CuLi2Cl3 [P-3m1] by PET-OMAD-S+D3(BJ) (machine-learned potential) -> average volume per atom 15 Å3/atom